Simulation summary

- NbVW2 (P2/m), +2.4% uniaxial strain along [010]: WC electronic density of states near the Fermi level (within about 0.2 eV) 0.796 states/eV per atom, avg. Fermi velocity v_F 4.783 10⁵ m/s